Relaxed structures from a DFT study of these cases:
- an O vacancy with added 2 H near the interface of SiO2 on the polar faces of 4H-SiC
- an O vacancy near the interface of SiO2 on the polar faces of 4H-SiC

They can include metastable forms and reference structures, such as a clean host or a free molecule. Learned potentials proposed many of the starting structures, and made any amorphous part.

A periodic cell (C91H10O62Si120, charge +4), relaxed in r2SCAN:
283
Lattice="11.0972 0 0 -0.4268 11.089 0 -0.8096 0.6209 25.9901" pbc="T T T"
C 4.076 4.639 0.514
C 4.939 1.644 0.642
C 3.188 7.63 0.631
C 7.971 1.041 0.727
C 0.983 5.306 0.723
C 6.169 6.865 0.699
C 8.279 9.038 0.676
C 2.329 10.56 0.745
C 10.861 0.117 0.752
C 1.897 2.386 0.753
C 10.023 3.059 0.775
C 7.045 3.893 0.775
C 9.189 6.069 0.82
C 0.191 8.292 0.795
C 5.318 9.821 0.771
Si 3.632 2.903 1.236
Si 2.764 5.859 1.169
Si 6.608 2.179 1.338
Si 5.754 5.134 1.298
Si 7.863 7.329 1.344
Si 4.892 8.09 1.331
Si 1.904 8.82 1.336
Si 7.043 10.326 1.267
Si 1.471 0.664 1.368
Si 0.617 3.583 1.375
Si 8.746 4.321 1.392
Si -0.216 6.589 1.43
Si 9.991 9.503 1.362
Si 4.043 11.044 1.35
Si 9.642 1.369 1.486
C 2.759 5.845 3.125
C 6.604 2.151 3.23
C 3.628 2.899 3.163
C 5.739 5.113 3.197
C 7.885 7.324 3.231
C 4.888 8.074 3.217
C 1.913 8.806 3.228
C 7.043 10.312 3.189
C 4.043 11.037 3.234
C 1.478 0.668 3.253
C 9.611 1.389 3.325
C 0.628 3.611 3.259
C 8.745 4.355 3.266
C -0.214 6.573 3.287
C 10.007 9.523 3.25
Si 6.179 0.429 3.848
Si 3.193 1.178 3.845
Si 5.319 3.387 3.833
Si 2.349 4.127 3.812
Si 7.449 5.596 3.846
Si 4.457 6.342 3.815
Si 1.505 7.073 3.842
Si 6.601 8.572 3.828
Si 0.22 1.896 3.908
Si 8.307 2.632 3.881
Si 10.454 4.845 3.884
Si 9.59 7.806 3.878
Si 3.614 9.307 3.854
Si 0.626 10.027 3.867
Si 8.735 10.752 3.886
C 5.321 3.379 5.744
C 2.35 4.125 5.735
C 7.45 5.595 5.748
C 4.461 6.341 5.729
C 1.5 7.073 5.75
C 6.597 8.563 5.738
C 6.176 0.415 5.753
C 3.191 1.171 5.76
C 0.209 1.896 5.795
C 8.305 2.63 5.772
C 10.451 4.849 5.774
C 9.592 7.807 5.772
C 3.613 9.302 5.761
C 0.628 10.029 5.774
C 8.732 10.754 5.779
Si 5.737 5.109 6.348
Si 1.489 0.667 6.389
Si 9.587 1.394 6.372
Si 6.593 2.136 6.362
Si 3.619 2.892 6.371
Si 0.648 3.628 6.369
Si 8.735 4.36 6.361
Si 2.77 5.843 6.37
Si -0.209 6.579 6.362
Si 7.872 7.326 6.351
Si 4.89 8.064 6.357
Si 1.913 8.797 6.378
Si 10.018 9.531 6.385
Si 7.022 10.275 6.379
Si 4.042 11.024 6.375
C 5.733 5.109 8.249
C 7.869 7.329 8.245
C 1.485 0.669 8.301
C 9.585 1.39 8.266
C 6.588 2.126 8.265
C 3.619 2.885 8.291
C 0.65 3.627 8.267
C 8.737 4.356 8.258
C 2.765 5.84 8.286
C -0.206 6.583 8.258
C 4.89 8.06 8.272
C 1.91 8.797 8.292
C 10.018 9.536 8.291
C 7.02 10.276 8.293
C 4.038 11.018 8.294
Si 10.044 3.108 8.837
Si 6.999 3.858 8.827
Si 9.169 6.111 8.819
Si 7.879 0.915 8.891
Si 4.888 1.651 8.918
Si 1.916 2.4 8.912
Si 4.04 4.608 8.906
Si 1.059 5.346 8.899
Si 6.168 6.826 8.876
Si 3.191 7.563 8.905
Si 0.201 8.302 8.896
Si 8.304 9.041 8.884
Si 5.311 9.778 8.901
Si 2.335 10.521 8.907
Si -0.655 11.265 8.894
C 10.055 3.095 10.724
C 6.991 3.848 10.698
C 9.169 6.114 10.685
C 7.881 0.914 10.837
C 1.913 2.406 10.849
C 4.042 4.607 10.838
C 1.056 5.343 10.832
C 6.169 6.822 10.796
C 3.19 7.564 10.835
C 0.191 8.3 10.821
C 8.303 9.037 10.808
C 5.309 9.773 10.836
C 2.327 10.522 10.828
C -0.659 11.273 10.823
C 4.886 1.647 10.877
Si 8.736 4.354 11.102
Si 1.481 0.678 11.412
Si 9.59 1.426 11.404
Si 6.61 2.169 11.419
Si 0.611 3.625 11.439
Si 5.772 5.086 11.389
Si -0.253 6.557 11.393
Si 7.886 7.286 11.37
Si 4.898 8.042 11.448
Si 1.899 8.793 11.422
Si 10.01 9.546 11.389
Si 7.023 10.259 11.391
Si 4.024 10.996 11.447
Si 3.608 2.901 11.485
Si 2.766 5.839 11.452
C 8.744 4.335 12.838
C 1.482 0.677 13.325
C 5.82 5.065 13.297
C -0.28 6.533 13.317
C 7.908 7.257 13.291
C 1.876 8.793 13.322
C 10 9.573 13.335
C 7.017 10.243 13.342
C 6.629 2.168 13.401
C 0.566 3.631 13.436
C 2.781 5.851 13.381
C 4.911 8.028 13.423
C 4.027 10.972 13.431
C 9.577 1.455 13.504
C 3.59 2.915 13.487
Si 6.179 0.42 13.805
Si 7.635 5.429 13.808
Si 9.596 7.8 13.832
Si 8.699 10.792 13.836
Si 0.23 1.894 13.942
Si 8.354 2.9 13.901
Si 10.194 4.801 13.867
Si 4.546 6.268 13.943
Si 1.424 7.061 13.921
Si 6.645 8.458 13.944
Si 0.627 10.035 13.911
Si 3.182 1.157 13.958
Si 5.35 3.404 13.98
Si 2.258 4.192 14.049
Si 3.56 9.19 14.032
C 8.718 4.412 15.174
H 1.271 7.138 15.374
O 9.573 7.984 15.48
O 3.056 0.986 15.641
O 5.523 3.556 15.641
O 4.772 6.101 15.59
O 6.952 8.431 15.617
O 0.664 10.203 15.581
O 5.769 11.438 15.63
O 2.02 4.442 15.686
O 3.36 8.979 15.677
O 0.501 1.653 15.753
O 8.323 10.539 15.829
H 5.303 0.446 16.014
Si 8.425 8.813 16.196
Si 1.654 0.458 16.274
H 8.694 4.459 16.26
H -0.138 1.9 16.508
Si 5.188 4.859 16.548
Si 7.051 11.216 16.729
Si 2.435 5.108 17.102
O 2.535 6.718 17.122
Si 3.132 8.225 17.11
O 7.884 1.592 17.199
O 3.893 4.474 17.467
O 6.266 5.248 17.697
O 8.802 8.872 17.732
O 4.62 8.201 17.751
O 6.415 10.239 17.803
O 10.312 1.841 17.948
O 1.299 11.492 17.874
O 2.127 9.069 18.067
O 1.494 4.584 18.32
Si 8.782 2.201 18.433
H -0.121 2.059 18.627
O 8.673 3.794 18.584
Si 5.723 8.966 18.611
O 9.069 6.449 18.731
O 6.855 7.913 19.045
Si 8.483 7.926 19.012
Si 1.517 10.263 18.97
Si 5.91 5.23 19.303
O 2.911 2.649 19.467
O 5.049 1.056 19.624
Si 4.457 2.497 19.562
O 5.472 3.652 19.637
Si 8.732 5.1 19.565
O 8.305 1.404 19.734
Si 1.8 3.85 19.725
H 4.834 6.112 19.725
O 0.096 10.023 19.672
O 5.034 9.581 19.911
O 2.593 10.644 20.129
O 0.462 3.07 20.189
O 7.253 5.345 20.175
O 9.082 8.606 20.314
Si 4.16 10.78 20.494
O 9.793 4.897 20.737
O 2.423 4.751 20.903
Si -0.959 9.698 20.881
Si 8.719 1.172 21.308
O 9.301 11.004 21.322
Si -0.522 3.649 21.406
O 9.537 2.493 21.737
O 1.021 6.731 21.775
O 4.551 11.01 22.007
O -0.189 9.056 22.12
O 7.358 1.031 22.152
Si 1.662 5.327 22.254
O 0.47 4.223 22.54
Si 0.19 7.658 22.826
Si 5.657 11.629 23.061
O 9.952 6.818 23.215
O 2.565 5.596 23.536
O 5.255 1.64 23.846
O 8.868 4.452 24.066
O 1.152 7.918 24.086
O 4.04 3.71 24.186
O 6.146 10.614 24.175
O 2.645 1.563 24.338
O 9.792 2.04 24.297
O 5.108 5.98 24.317
O 3.956 8.175 24.258
O 6.692 8.243 24.268
O 2.408 10.111 24.311
O 8.694 10.411 24.3
O 0.01 11.229 24.317
Si 9.583 5.88 24.487
Si 3.701 5.192 24.642
Si 4.065 2.228 24.763
Si 5.342 7.508 24.826
Si 2.471 8.565 24.783
Si 7.315 9.679 24.81
Si 1.512 11.308 24.894
Si 9.648 11.633 24.884
Si 8.821 3.124 25.042
O 7.479 2.12 25.311
O -0.089 5.681 25.278
O 8.523 6.74 25.357
H 1.009 3.018 25.647
H 6.275 4.509 25.67
H -0.637 8.864 25.689
H 4.475 10.448 25.668

A periodic cell (C91H10O62Si120, charge +2), relaxed in r2SCAN:
283
Lattice="11.0972 0 0 -0.4268 11.089 0 -0.8096 0.6209 25.9901" pbc="T T T"
C 4.076 4.631 0.504
C 4.945 1.631 0.638
C 3.188 7.622 0.626
C 7.972 1.036 0.728
C 1.898 2.378 0.75
C 0.985 5.297 0.72
C 6.17 6.859 0.696
C 8.283 9.03 0.68
C 2.331 10.554 0.744
C 10.863 0.109 0.752
C 10.024 3.049 0.775
C 7.045 3.886 0.772
C 9.193 6.063 0.811
C 0.194 8.285 0.793
C 5.319 9.813 0.768
Si 3.637 2.893 1.225
Si 2.767 5.849 1.162
Si 6.608 2.171 1.338
Si 5.752 5.126 1.29
Si 7.865 7.321 1.34
Si 4.892 8.082 1.326
Si 1.907 8.814 1.332
Si 7.045 10.319 1.262
Si 4.045 11.038 1.348
Si 1.472 0.656 1.366
Si 0.617 3.574 1.373
Si 8.748 4.314 1.385
Si -0.214 6.581 1.425
Si 9.992 9.497 1.362
Si 9.644 1.361 1.485
C 2.759 5.839 3.12
C 6.603 2.146 3.229
C 3.628 2.893 3.157
C 5.738 5.107 3.192
C 7.885 7.317 3.227
C 4.887 8.069 3.212
C 1.913 8.801 3.224
C 10.007 9.517 3.249
C 7.042 10.307 3.185
C 4.043 11.031 3.232
C 1.477 0.663 3.251
C 9.611 1.384 3.323
C 0.627 3.604 3.256
C 8.744 4.351 3.259
C -0.213 6.568 3.282
Si 6.178 0.424 3.849
Si 3.192 1.173 3.844
Si 5.318 3.382 3.832
Si 2.349 4.121 3.81
Si 7.447 5.591 3.844
Si 4.456 6.337 3.813
Si 1.505 7.068 3.841
Si 6.6 8.567 3.826
Si 0.219 1.891 3.909
Si 8.306 2.627 3.88
Si 10.454 4.84 3.882
Si 9.59 7.801 3.877
Si 3.613 9.303 3.854
Si 0.626 10.022 3.867
Si 8.734 10.746 3.886
C 6.173 0.412 5.75
C 5.317 3.375 5.74
C 2.347 4.121 5.731
C 7.447 5.591 5.742
C 4.458 6.339 5.724
C 1.498 7.07 5.745
C 6.594 8.56 5.733
C 3.188 1.168 5.756
C 0.206 1.893 5.792
C 8.302 2.626 5.768
C 10.449 4.846 5.769
C 9.59 7.804 5.767
C 3.61 9.3 5.756
C 0.626 10.026 5.771
C 8.729 10.75 5.775
Si 5.733 5.106 6.349
Si 1.485 0.664 6.393
Si 9.584 1.391 6.376
Si 6.589 2.133 6.366
Si 3.616 2.889 6.375
Si 0.644 3.624 6.372
Si 8.733 4.356 6.362
Si 2.767 5.84 6.371
Si -0.211 6.576 6.363
Si 7.869 7.323 6.351
Si 4.887 8.062 6.359
Si 1.91 8.795 6.381
Si 10.015 9.528 6.388
Si 7.019 10.273 6.382
Si 4.039 11.022 6.379
C 5.727 5.108 8.242
C 7.864 7.328 8.237
C 1.479 0.668 8.298
C 9.579 1.388 8.262
C 6.582 2.124 8.26
C 3.613 2.883 8.287
C 0.645 3.625 8.263
C 8.733 4.353 8.251
C 2.76 5.839 8.28
C -0.21 6.582 8.252
C 4.885 8.06 8.265
C 1.905 8.797 8.287
C 10.013 9.535 8.285
C 7.015 10.276 8.287
C 4.033 11.018 8.288
Si 10.039 3.104 8.844
Si 6.993 3.856 8.829
Si 9.164 6.109 8.819
Si 7.873 0.914 8.902
Si 4.882 1.65 8.928
Si 1.911 2.398 8.919
Si 4.034 4.606 8.909
Si 1.054 5.344 8.903
Si 6.163 6.827 8.876
Si 3.186 7.563 8.909
Si 0.195 8.302 8.9
Si 8.299 9.041 8.889
Si 5.306 9.78 8.908
Si 2.331 10.522 8.914
Si -0.662 11.264 8.902
C 10.048 3.091 10.723
C 6.983 3.847 10.689
C 9.162 6.112 10.676
C 7.872 0.915 10.833
C 1.905 2.407 10.845
C 4.034 4.608 10.829
C 1.049 5.341 10.827
C 6.162 6.826 10.784
C 3.183 7.566 10.827
C 0.183 8.301 10.814
C 8.296 9.039 10.797
C 5.302 9.779 10.827
C 2.321 10.526 10.822
C -0.67 11.274 10.819
C 4.877 1.65 10.871
Si 8.727 4.352 11.102
Si 1.471 0.678 11.42
Si 9.577 1.422 11.432
Si 6.6 2.167 11.438
Si 0.602 3.622 11.45
Si 5.767 5.089 11.385
Si -0.26 6.557 11.392
Si 7.879 7.289 11.368
Si 4.893 8.052 11.449
Si 1.891 8.798 11.424
Si 9.999 9.549 11.402
Si 7.015 10.263 11.411
Si 3.601 2.902 11.497
Si 2.761 5.841 11.455
Si 4.021 11 11.471
C 8.736 4.334 12.832
C 1.467 0.681 13.316
C 5.81 5.076 13.274
C -0.286 6.532 13.304
C 7.901 7.258 13.275
C 1.868 8.799 13.311
C 9.988 9.574 13.329
C 7.007 10.245 13.317
C 6.613 2.174 13.383
C 0.556 3.628 13.437
C 2.775 5.856 13.374
C 4.905 8.042 13.403
C 4.019 10.982 13.419
C 9.56 1.447 13.499
C 3.58 2.921 13.481
Si 7.624 5.432 13.797
Si 9.59 7.8 13.824
Si 6.173 0.421 13.914
Si 8.332 2.896 13.897
Si 10.182 4.8 13.865
Si 4.547 6.286 13.932
Si 1.417 7.068 13.913
Si 6.644 8.476 13.936
Si 0.615 10.038 13.908
Si 8.671 10.777 13.9
Si 3.174 1.156 13.971
Si 0.21 1.887 13.959
Si 5.346 3.413 13.976
Si 3.556 9.213 14.031
Si 2.25 4.198 14.059
C 8.704 4.419 15.163
H 1.251 7.143 15.362
O 9.571 7.962 15.465
O 2.983 1.022 15.622
O 5.53 3.624 15.61
O 4.8 6.158 15.564
O 6.969 8.428 15.597
O 0.645 10.201 15.572
O 5.836 11.459 15.557
O 1.997 4.469 15.684
O 3.332 8.97 15.653
O 0.446 1.637 15.751
O 8.376 10.522 15.763
H 8.673 4.469 16.249
Si 8.438 8.822 16.185
Si 1.625 0.46 16.278
H -0.179 1.883 16.54
Si 5.208 4.916 16.538
Si 6.976 11.238 16.637
Si 2.422 5.144 17.106
O 2.499 6.758 17.096
Si 3.147 8.245 17.105
O 7.947 1.562 17.156
O 3.898 4.575 17.429
H 4.74 2.086 17.57
O 6.293 5.28 17.675
O 4.644 8.207 17.71
O 8.84 8.849 17.715
O 6.484 10.221 17.761
O 10.349 1.852 17.942
O 1.272 11.482 17.872
O 2.158 9.093 18.07
O 1.517 4.599 18.334
Si 8.796 2.172 18.398
O 8.68 3.766 18.537
H -0.092 2.118 18.617
Si 5.738 8.993 18.58
O 9.06 6.422 18.713
Si 4.557 2.365 18.992
O 6.867 7.938 19.039
Si 8.483 7.906 18.989
Si 1.55 10.28 18.984
O 2.987 2.609 19.338
Si 5.896 5.117 19.289
O 5.449 3.588 19.535
Si 8.721 5.062 19.531
O 8.344 1.38 19.713
Si 1.92 3.754 19.677
H 4.875 6.068 19.716
O 0.122 10.009 19.676
O 5.105 1.081 19.794
O 5.02 9.585 19.869
O 0.535 3.015 20.152
O 7.256 5.286 20.157
O 2.607 10.645 20.153
O 9.119 8.559 20.295
Si 4.192 10.815 20.498
O 9.815 4.836 20.678
O 2.46 4.693 20.886
Si -0.943 9.666 20.859
Si 8.737 1.143 21.281
Si -0.472 3.597 21.33
O 9.299 10.953 21.324
O 9.594 2.443 21.716
O 1.056 6.696 21.762
O -0.174 9.024 22.111
O 4.591 10.851 22.05
O 7.39 0.996 22.158
Si 1.689 5.271 22.202
O 0.477 4.194 22.5
Si 0.217 7.623 22.796
Si 5.666 11.581 23.03
O 9.975 6.789 23.202
O 2.564 5.54 23.52
O 5.255 1.589 23.83
O 8.855 4.448 24.079
O 1.165 7.891 24.076
O 4.102 3.698 24.209
O 6.177 10.63 24.207
O 2.649 1.567 24.348
O 9.781 2.03 24.303
O 5.108 5.981 24.314
O 3.959 8.176 24.261
O 6.697 8.238 24.274
O 2.401 10.103 24.315
O 8.72 10.383 24.315
O 0.015 11.237 24.318
Si 9.595 5.868 24.475
Si 3.707 5.176 24.62
Si 4.09 2.205 24.746
Si 5.343 7.506 24.82
Si 2.468 8.555 24.772
Si 7.326 9.672 24.812
Si 1.517 11.309 24.89
Si 9.65 11.625 24.881
Si 8.813 3.117 25.039
O 7.466 2.127 25.317
O -0.084 5.659 25.28
O 8.548 6.747 25.35
H 1.007 3.01 25.644
H 6.27 4.497 25.667
H -0.635 8.857 25.687
H 4.479 10.443 25.664

A periodic cell (C91H10O62Si120, charge +4), relaxed in HSE06:
283
Lattice="11.0972 0 0 -0.4268 11.089 0 -0.8096 0.6209 25.9901" pbc="T T T"
C 4.073 4.641 0.528
C 3.184 7.632 0.648
C 7.973 1.051 0.742
C 4.943 1.644 0.658
C 0.98 5.308 0.735
C 6.165 6.869 0.718
C 8.276 9.045 0.695
C 10.861 0.122 0.777
C 1.898 2.388 0.774
C 10.022 3.062 0.801
C 7.043 3.897 0.794
C 9.188 6.074 0.828
C 0.19 8.296 0.816
C 5.319 9.825 0.788
C 2.329 10.565 0.766
Si 2.761 5.86 1.185
Si 3.635 2.904 1.25
Si 5.751 5.136 1.313
Si 4.889 8.094 1.347
Si 7.043 10.335 1.286
Si 1.471 0.668 1.39
Si 6.609 2.183 1.361
Si 0.618 3.586 1.397
Si 8.745 4.327 1.411
Si -0.218 6.591 1.449
Si 7.862 7.332 1.358
Si 1.903 8.825 1.355
Si 9.988 9.507 1.382
Si 4.044 11.048 1.368
Si 9.642 1.372 1.51
C 2.759 5.847 3.136
C 6.603 2.154 3.248
C 3.629 2.901 3.175
C 5.737 5.116 3.211
C 7.884 7.326 3.243
C 4.887 8.077 3.23
C 1.913 8.809 3.243
C 7.042 10.316 3.203
C 4.043 11.04 3.249
C 1.477 0.671 3.271
C 9.611 1.392 3.345
C 0.628 3.613 3.276
C 8.744 4.359 3.281
C -0.214 6.575 3.303
C 10.005 9.525 3.266
Si 5.319 3.39 3.845
Si 2.35 4.129 3.823
Si 4.456 6.345 3.825
Si 6.6 8.575 3.838
Si 6.178 0.432 3.862
Si 3.193 1.181 3.857
Si 0.22 1.899 3.923
Si 8.306 2.635 3.894
Si 10.454 4.847 3.897
Si 7.447 5.599 3.857
Si 1.505 7.075 3.853
Si 9.589 7.808 3.889
Si 3.613 9.311 3.866
Si 0.625 10.029 3.88
Si 8.734 10.754 3.9
C 2.351 4.126 5.742
C 4.46 6.344 5.735
C 6.596 8.566 5.744
C 6.176 0.417 5.762
C 3.191 1.173 5.768
C 0.209 1.898 5.805
C 8.304 2.632 5.781
C 5.32 3.381 5.752
C 10.451 4.851 5.782
C 7.449 5.597 5.755
C 1.501 7.075 5.756
C 9.591 7.809 5.78
C 3.613 9.305 5.768
C 0.628 10.03 5.783
C 8.73 10.755 5.788
Si 1.489 0.668 6.395
Si 9.587 1.395 6.376
Si 6.592 2.138 6.367
Si 3.619 2.893 6.377
Si 0.648 3.63 6.373
Si 8.735 4.362 6.365
Si 5.736 5.112 6.351
Si 2.77 5.845 6.374
Si -0.208 6.581 6.364
Si 7.871 7.328 6.354
Si 4.89 8.066 6.36
Si 1.913 8.799 6.382
Si 10.018 9.532 6.39
Si 7.021 10.277 6.385
Si 4.042 11.026 6.38
C 5.732 5.11 8.248
C 7.868 7.33 8.244
C 1.486 0.67 8.304
C 9.584 1.389 8.267
C 6.587 2.126 8.266
C 3.619 2.885 8.293
C 0.652 3.627 8.267
C 8.737 4.356 8.26
C 2.765 5.841 8.287
C -0.205 6.584 8.257
C 4.89 8.061 8.272
C 1.911 8.798 8.293
C 10.018 9.537 8.293
C 7.019 10.277 8.295
C 4.038 11.019 8.296
Si 10.046 3.107 8.832
Si 6.997 3.859 8.821
Si 9.17 6.114 8.812
Si 7.879 0.916 8.89
Si 4.887 1.651 8.918
Si 1.916 2.4 8.911
Si 4.039 4.608 8.904
Si 1.06 5.347 8.896
Si 6.168 6.827 8.872
Si 3.191 7.563 8.903
Si 0.202 8.302 8.894
Si 8.304 9.042 8.881
Si 5.311 9.778 8.899
Si 2.335 10.522 8.905
Si -0.655 11.265 8.893
C 10.058 3.093 10.715
C 6.989 3.847 10.688
C 9.17 6.116 10.674
C 7.881 0.914 10.832
C 1.913 2.406 10.843
C 4.043 4.606 10.83
C 1.057 5.341 10.825
C 6.169 6.822 10.789
C 3.19 7.563 10.827
C 0.192 8.299 10.814
C 8.304 9.036 10.8
C 5.308 9.773 10.83
C 2.327 10.522 10.823
C -0.66 11.273 10.817
C 4.886 1.647 10.872
Si 8.736 4.354 11.077
Si 1.481 0.678 11.401
Si 9.59 1.426 11.399
Si 6.61 2.169 11.409
Si 0.611 3.624 11.431
Si 5.773 5.085 11.377
Si 2.767 5.838 11.44
Si -0.253 6.556 11.381
Si 7.887 7.285 11.357
Si 4.897 8.041 11.438
Si 1.9 8.793 11.411
Si 10.011 9.546 11.377
Si 7.023 10.259 11.378
Si 4.025 10.995 11.439
Si 3.608 2.902 11.478
C 8.745 4.333 12.811
C 1.482 0.676 13.311
C 5.823 5.064 13.281
C -0.279 6.529 13.301
C 7.909 7.253 13.272
C 1.876 8.791 13.307
C 10.001 9.572 13.319
C 7.018 10.241 13.325
C 6.631 2.168 13.384
C 0.565 3.63 13.422
C 2.783 5.85 13.364
C 4.911 8.027 13.407
C 4.028 10.971 13.419
C 9.576 1.454 13.487
C 3.589 2.915 13.474
Si 6.182 0.419 13.786
Si 10.192 4.798 13.841
Si 7.638 5.425 13.782
Si 9.597 7.797 13.81
Si 8.699 10.788 13.817
Si 3.18 1.156 13.943
Si 0.229 1.892 13.927
Si 8.355 2.901 13.873
Si 4.548 6.265 13.924
Si 1.425 7.058 13.901
Si 6.648 8.456 13.922
Si 0.628 10.034 13.892
Si 5.351 3.405 13.962
Si 2.256 4.193 14.033
Si 3.56 9.188 14.018
C 8.719 4.41 15.137
H 1.272 7.133 15.355
O 9.574 7.981 15.455
O 3.05 0.983 15.623
O 5.524 3.555 15.62
O 4.774 6.093 15.567
O 6.957 8.427 15.589
O 0.664 10.202 15.558
O 5.784 11.444 15.61
O 0.499 1.644 15.736
O 2.013 4.45 15.667
O 3.36 8.977 15.661
O 8.326 10.529 15.805
H 5.325 0.471 15.996
H 8.698 4.457 16.223
Si 8.425 8.805 16.169
Si 1.653 0.452 16.254
H -0.128 1.903 16.491
Si 5.183 4.853 16.526
Si 7.061 11.206 16.708
Si 2.436 5.116 17.078
O 2.541 6.723 17.095
Si 3.134 8.229 17.095
O 7.9 1.571 17.193
O 3.887 4.471 17.438
O 6.252 5.24 17.682
O 4.616 8.214 17.744
O 8.796 8.847 17.705
O 6.421 10.23 17.774
O 10.319 1.873 17.937
O 1.3 11.473 17.852
O 2.125 9.06 18.055
O 1.502 4.608 18.306
Si 8.786 2.199 18.424
H -0.126 2.118 18.615
O 8.649 3.789 18.571
Si 5.727 8.971 18.598
O 9.059 6.433 18.73
O 6.855 7.918 19.037
Si 8.481 7.915 18.994
Si 1.522 10.255 18.957
Si 5.891 5.234 19.285
O 2.897 2.662 19.455
O 5.034 1.073 19.636
Si 4.438 2.507 19.567
O 5.442 3.667 19.636
Si 8.708 5.087 19.56
O 8.325 1.409 19.73
Si 1.798 3.872 19.71
H 4.819 6.126 19.7
O 0.112 10.017 19.676
O 5.05 9.602 19.893
O 2.605 10.636 20.109
O 0.455 3.098 20.158
O 7.231 5.345 20.159
O 9.098 8.592 20.284
Si 4.165 10.784 20.488
O 9.751 4.866 20.742
O 2.423 4.76 20.893
Si -0.954 9.68 20.87
Si 8.73 1.157 21.301
O 9.288 10.973 21.307
Si -0.522 3.638 21.393
O 9.579 2.453 21.741
O 1.024 6.722 21.79
O 4.564 11.003 21.999
O 7.365 1.03 22.142
O -0.199 9.034 22.115
Si 1.666 5.318 22.253
O 0.474 4.214 22.519
Si 0.193 7.649 22.837
Si 5.665 11.629 23.054
O 9.962 6.807 23.24
O 2.566 5.563 23.539
O 5.253 1.633 23.839
O 8.865 4.453 24.102
O 1.16 7.919 24.09
O 4.07 3.711 24.212
O 6.161 10.625 24.173
O 9.775 2.041 24.325
O 5.099 5.992 24.334
O 3.951 8.185 24.28
O 6.685 8.253 24.297
O 2.395 10.115 24.333
O 8.701 10.412 24.333
O 0.01 11.252 24.343
O 2.654 1.567 24.36
Si 9.583 5.879 24.514
Si 3.704 5.189 24.655
Si 4.078 2.225 24.776
Si 5.334 7.517 24.847
Si 2.466 8.572 24.8
Si 7.314 9.688 24.829
Si 1.511 11.319 24.917
Si 9.646 11.64 24.912
Si 8.815 3.125 25.073
O 7.471 2.131 25.35
O -0.095 5.686 25.311
O 8.528 6.742 25.382
H 1.007 3.016 25.669
H 6.272 4.512 25.69
H -0.638 8.87 25.712
H 4.477 10.452 25.684
